Calculated properties

Within r²SCAN+rVV10, AuAl2TiS5 in Pm is found to have a formation energy of -1.1 eV/atom.
Within r²SCAN+U+rVV10, by a search for non-collinear orders, MnPdF$_4$ in R$\bar{3}$ is found to have a net moment with spins free to turn of 2.33 μB per formula unit.
Within r2SCAN meta-GGA, PtSi$_3$ in R$\bar{3}$m is found to have a density of 6.60 g/cm³, an energy above competing phases of 28 meV/atom, a cohesive energy of 5.24 eV/atom and a states at Fermi level of 0.15 per eV per atom.
Within r2SCAN meta-GGA, Y$_2$MnFeO$_6$ in P2$_1$/c is found to have a net magnetic moment of 0.4 μB/atom.